First-principles data

- amorphous In-Zn oxide (In:Zn = 1:3), O atom (bonded to 4 Zn at 1.88 to 2.00 Å), defect-free, quenched sample 6: HSE06 on r2SCAN geometries (remark: such values missed their lab check; a learned potential made the glass) quadrupole coupling C_Q of ¹⁷O 1.69 MHz
- zinc blende AlAs, Zn interstitial defect, at the lowest point of the migration energy curve: DFT-r2SCAN (remark: a rival form or path lies close; not checked against measurements) isotropic principal value of the elastic dipole (positive if it expands the crystal) (charge 0) 6.0 eV
- pristine NiAl(110), surface Al atom (bonded to 6 Ni and 4 Al, and to O of the adsorbate; 0.1 Å above the adsorbate-free surface's top heavy atom) beside intact adsorbed phenol, adsorbed at an areal density of 1.08/nm²: r2SCAN ΔSCF on r2SCAN+rVV10 geometries (remark: its lab check passed, but had no case like this; its calibration, in a metal, may not carry over) core-level Al 2p3/2 binding energy (from the Fermi level, calibrated to one measured line) 72.73 eV
- otherwise uncovered silicon (001) surface with 2×1 periodicity, reaction SnH3* → SnH2* + H* (decomposition of an adsorbed fragment; the group's H moves to a surface Si atom that is three or more bonds from its site, and its Sn atom bonds to a surface Si atom that is two bonds from its site) at the two atoms of one dimer (Si-SnH3 and Si-H), A = 2.36 nm² per surface cell: transition-state theory on r2SCAN+rVV10 (remark: this method missed its lab check on barriers; a state with two lone dangling bonds may have a lower, spin-polarized form) log10 of the rate constant of crossing the barrier in s⁻¹ (400 °C) 10.7, log10 of the rate constant of crossing the barrier in s⁻¹ (600 °C) 11.0, log10 of the rate constant of crossing the barrier in s⁻¹ (800 °C) 11.2, log10 of the rate constant of crossing the barrier in s⁻¹ (1000 °C) 11.3